DFT results

crystal	space group	method	net magnetization [μB/atom]	observed
FeAt3O9	No. 173	DFT (r2SCAN)	0.00	-
ScMn6Al6	No. 44	DFT (r2SCAN)	0.00	-
La2Co3RuAs4	No. 115	DFT (r2SCAN)	0.00	-
Cs2NaPuBr5	Cmc21	r2SCAN+U	0.67	-
Ce3Th3O11	No. 6	r2SCAN+U	0.12	-
Fe2As	No. 216	DFT (r2SCAN)	0.00	-
Ba4CrNb3O12	Im-3m	r2SCAN+U	0.05	-
NaCuRhF6	No. 102	DFT (r2SCAN)	0.00	-
ScHf3Co4	No. 47	DFT (r2SCAN)	0.39	-
TiAg9	No. 12	DFT (r2SCAN)	0.00	-
garnet-type Mn3Cr2Ge3O12	-	r2SCAN+U	1.05	saturation moment per atom = 0.51 μB (garnet, extrapolated to 0 K; not saturated at 60 kOe)
Fe2IrPt9	P4/mmm	DFT (r2SCAN)	0.00	-
Pa3IBr7	No. 156	r2SCAN+rVV10	0.45	-
Ni8IrS8	Fm-3m	DFT (r2SCAN)	0.21	-
Sc6CoAs2	No. 189	DFT (r2SCAN)	0.40	-
Cd3PuO6	R-3	DFT (r2SCAN)	0.20	-
Ti3Al	No. 59	DFT (r2SCAN)	0.00	-
cubic LaNiO3	-	r2SCAN+U	0.20	-
Ti2V2O7	No. 12	r2SCAN+U	0.00	-
CrMnFeSi	No. 216	DFT (r2SCAN)	0.25	-
Li2NpPuBr8	No. 2	r2SCAN+rVV10	0.75	-
C20H20Cl2CoN4O10	No. 2	r2SCAN+rVV10	0.05	-
Li3FeHP2O8	No. 2	r2SCAN+U	0.00	-
V5O4(BO3)2	P21212	r2SCAN+U	0.00	-
Co3Pd3Pt2	No. 65	DFT (r2SCAN)	0.99	-
Cu2CrTe4	I-42m	r2SCAN+rVV10	0.00	-
Cs3UF6	No. 12	r2SCAN+U	0.30	-
Na5NpO4	No. 12	r2SCAN+U	0.00	-
Rb2NaNbOF5	No. 107	DFT (r2SCAN)	0.00	-
Y3Sc2Zn3	No. 71	DFT (r2SCAN)	0.00	-
NaAg2HfF8	No. 10	r2SCAN+rVV10	0.00	-
FeCoRh2	No. 123	DFT (r2SCAN)	1.91	-